HSE06+D3 run on defect chalcopyrite CdIn₂Se₄ (No. 82) finished: net magnetization = 0.00 μB per atom
r2SCAN+rVV10 run on PbLu2S4 (Pnma) finished: net magnetization = 0.00 μB per atom
r2SCAN run on Mo₃Si₄ (No. 220) finished: net magnetization = 0.00 μB per atom
r2SCAN run on Ca₃Ir₄Si₄ (No. 217) finished: net magnetization = 0.00 μB per atom
r2SCAN run on MgSi₁₆O₃₂ (No. 10) finished: net magnetization = 0.00 μB per atom
r2SCAN run on Hf₈C₄N₃ (No. 12) finished: net magnetization = 0.00 μB per atom
r2SCAN run on Li₈RhO₆ (No. 148) finished: net magnetization = 0.00 μB per atom
r2SCAN run on AgCu2SbS4 (Pmn21) finished: net magnetization = 0.00 μB per atom
r2SCAN run on MnFe₅Al₆ (No. 65) finished: net magnetization = 0.04 μB per atom
r2SCAN+rVV10 run on Ag₂HgGeTe₂Se₂ (No. 5) finished: net magnetization = 0.00 μB per atom
r2SCAN run on LiNi₂Al₈ (No. 14) finished: net magnetization = 0.00 μB per atom
r2SCAN+rVV10 run on CsScW₂O₈ (No. 164) finished: net magnetization = 0.00 μB per atom
r2SCAN+rVV10 run on Pr₃Si₂S₈I (No. 15) (remark: 4f moments left out) finished: net magnetization = 0.00 μB per atom
r2SCAN run on LaNiGe₂ (No. 63) finished: net magnetization = 0.00 μB per atom
r2SCAN run on IrSbTe (No. 198) finished: net magnetization = 0.00 μB per atom
HSE06+D3 run on Tl₄As₂S₅ (No. 8) finished: net magnetization = 0.00 μB per atom